Computed values

Formula & Space group & Case & Theory & Remark & Result \\
\hline
C1 Hf2 N5 Zr4 & Pmmm, No. 47 & neutral C-on-N antisite defect (site 2 of 3), 48-atom cell & HSE06 & - & DOS within ~0.4 eV of EF 0.263 states/eV per atom \\
Ge1 La4 P1 Te2 & P2/m, No. 10 & Se dopant on a P site, 1 in 4 & r2SCAN+SOC & - & DOS within ~0.4 eV of EF 0.354 states/eV per atom \\
F6 Na2 Nb1 & P4_2/mnm, No. 136 & Sb dopant on a Nb site, 1 in 4 & OFR2 & - & DOS within ~0.4 eV of EF 0.678 states/eV per atom \\
Ag1 Cu2 Zn3 & P4/mmm, No. 123 & neutral Ag-on-Zn antisite defect (14-fold site), 24-atom cell & HSE06 & doubtful & DOS within ~0.4 eV of EF 0.200 states/eV per atom \\
AgAl & Fd-3m & Zn substituting for Al, 1 in 16 & rMS-RPBEl & - & DOS within ~0.4 eV of EF 0.348 states/eV per atom \\
rock-salt InP & - & W dopant on an In site, 12.5% W & PBEsol & - & DOS within ~0.4 eV of EF 0.450 states/eV per atom \\
C3 Cu2 S3 & P-1, No. 2 & Si dopant on a C site (site 3 of 3), 1 in 12 & r²SCAN & - & DOS within ~0.4 eV of EF 0.218 states/eV per atom \\
double perovskite Sr2FeReO6 & I4/m, No. 87 & K dopant on a Sr site, 1 in 6 & PBEsol & - & DOS within ~0.4 eV of EF 0.288 states/eV per atom; spin polarization around the Fermi energy -61.50 %; net spin magnetic moment per cell 10 Bohr magnetons; highest spin magnetic moment among all atomic sites 3.549 Bohr magnetons \\
C1 Hf4 N5 Zr2 & C2/m, No. 12 & - & HSE06 & - & DOS within ~0.4 eV of EF 0.242 states/eV per atom \\
LaAl4 & Immm & Y substituting for La, 1 in 5 & HSE12s & - & DOS within ~0.4 eV of EF 0.425 states/eV per atom \\
Al1 N2 Zr3 & P6_3/mmc, No. 194 & C dopant on a N site, 1 in 12 & LDA & - & DOS within ~0.4 eV of EF 0.461 states/eV per atom \\
Au1 Ca1 Ge1 Zn2 & I4mm, No. 107 & - & revTPSS & - & DOS within ~0.4 eV of EF 0.331 states/eV per atom \\
Y5Ir2Ga & Fmmm & La substituting for Y (3-fold site), 1 in 20 & vdW-DF & - & DOS within ~0.4 eV of EF 0.957 states/eV per atom \\
Al1 Cu3 & Pmmn, No. 59 & - & r²SCAN & - & DOS within ~0.4 eV of EF 0.288 states/eV per atom \\
4Hc-TaSe2 & - & Na dopant on a Ta site (site 1 of 2), 1 in 12 & r²SCAN & doubtful: a label or description may not fit the structure that was computed & DOS within ~0.4 eV of EF 0.547 states/eV per atom \\
Cu3 O4 Y1 & Pm-3n, No. 223 & neutral C at an interstitial site, 32-atom cell & MS0 & - & DOS within ~0.4 eV of EF 0.362 states/eV per atom \\